DFT results

PBEsol predicts that the V_Nb^0 defect in trigonal NbTa2C3 (space group P-3m1) (24-atom cell, from the pure elements) has an E_f of 4.75 eV.
PBEsol gives the V_Ge^0 defect (next to 2 S and 1 Te) in a sheet of Ge4S2SeTe (32-atom cell, from the pure elements) (remark: doubtful) an E_f of 0.58 eV.
PET-OMAD-S+D3(BJ) (machine-learned potential) gives a neutral Sn-on-Se antisite (next to 1 Pt and 2 Sn) in a sheet of Sn2ZrPtS4Se4 (36-atom cell, from the pure elements) an E_f of 1.08 eV.
LDA gives the V_W^0 defect in ReO3-type tungsten(VI) oxide (32-atom cell, W-rich) (remark: doubtful: it includes the strain energy of another functional's geometry) an E_f of 19.14 eV.
PBEsol gives the Si_C^0 defect in trigonal Ge3Si2C (space group P3m1) (24-atom cell, from the pure elements) an E_f of -2.52 eV.
SevenNet-0 (machine-learned potential) gives the Li_i^0 defect in trigonal In2NP (space group P3m1) (36-atom cell, from the pure elements) an E_f of -0.59 eV.
WC predicts that the V_Hf^0 defect (site 1 of 2) in orthorhombic ZrHf3O8 (space group Amm2) (24-atom cell, from the pure elements) (remark: doubtful: it includes the strain energy of another functional's geometry) has an E_f of 16.69 eV.
MACE-MPA-0 (machine-learned potential) predicts that the N_i^0 defect in rhombohedral Al2NP (space group R3m) (under +0.75% of biaxial strain in the (0001) plane (on the ordered crystal's own axes), 28-atom cell, from the pure elements) has an E_f of 0.52 eV.
PBEsol gives a neutral Zr vacancy in ZrTiN2 (space group R-3m) (28-atom cell, from the pure elements) an E_f of 2.92 eV.
MACE-MPA-0 (machine-learned potential) predicts that the Al_Ge^0 defect in tetragonal lanthanum aluminum germanide (space group I4_1md) (30-atom cell, from the pure elements) has an E_f of 0.61 eV.
PBEsol predicts that the H_i^0 defect in hexagonal zinc tin nitride (space group P-6m2) (32-atom cell, from the pure elements) has an E_f of -0.50 eV.
PBEsol gives the N_i^0 defect in face-centered cubic platinum (27-atom cell, from the pure elements) an E_f of 2.29 eV.
r²SCAN predicts that the V_N^0 defect in cubic AlSc3N4 (space group P-43m) (32-atom cell, from the pure elements) has an E_f of 4.40 eV.
PBE+D3(BJ) predicts that a neutral S vacancy in Ga4Te2SeS (space group P3m1) (32-atom cell, from the pure elements) has an E_f of 3.39 eV.
PBE gives the V_Ti^0 defect in hexagonal TiBeB (space group P-6m2) (24-atom cell, from the pure elements) an E_f of 5.60 eV.
PBE+D3(BJ) predicts that the V_In^0 defect (site 3 of 3) in rhombohedral In3BiO6 (space group R3) (30-atom cell, from the pure elements) (remark: doubtful: it includes the strain energy of another functional's geometry) has an E_f of 5.75 eV.